Computed values

Crystal  Space group  System  Method  ²⁵Mg NQCC [MHz]  N↑ − N↓ in the atom's Voronoi cell [electrons]
MgO  Fm-3m  nitrogen-vacancy pair (NO–VMg), charge -2, spin 1/2, about C4v symmetry, nucleus: Mg with 5 O at 2.05 to 2.18 Å and 1 N at 2.09 Å, 2.09 Å from the atom with the most spin, mean of 4 alike  DD-PBE0 on HSE06 geometries  -6.17  -0.001